Calculated properties

Au$_5$Sr in P6/mmm, No. 191 by PET-OMat-S (machine-learned potential) -> lowest zone-centre optic mode frequency (negative when imaginary) 37.42 cm-1
YNi4Cu in F-43m by r²SCAN -> lowest zone-centre optic mode frequency (negative when imaginary) 108.3 cm-1
Sn$_5$Se$_4$Te in R-3m, No. 166 by r²SCAN -> lowest zone-centre optic mode frequency (negative when imaginary) -53.34 cm-1
Al$_3$Ga$_2$As$_2$Sb$_3$ in R3m, No. 160, under 1.5 GPa by HSE12s -> lowest zone-centre optic mode frequency (negative when imaginary) 38.22 cm-1
Ge$_4$SSe$_2$Te in R3m, No. 160 by PET-MAD-S 1.6 (machine-learned potential) -> lowest zone-centre optic mode frequency (negative when imaginary) 43.98 cm-1
ZnHg$_2$Cd$_2$Se$_5$ in Cm, No. 8, under biaxial strain of +0.75% in the (001) plane by PET-OMAD-S (machine-learned potential) -> lowest zone-centre optic mode frequency (negative when imaginary) 22.31 cm-1
InAl2P3 in I-4m2, at 2 GPa by r²SCAN -> lowest zone-centre optic mode frequency (negative when imaginary) 89.42 cm-1, lattice thermal conductivity (κ$_{xx}$ + κ$_{yy}$ + κ$_{zz}$)/3 at 300 K 36.00 W/(m K), κ$_L$ (⊥ c, 300 K) 42.31 W/(m K), directionally averaged lattice thermal conductivity at 300 K without isotope scattering 36.09 W/(m K)
Ba2SrBr6 in P-62m by PET-MAD-S 1.6 (machine-learned potential) -> lowest zone-centre optic mode frequency (negative when imaginary) 48.67 cm-1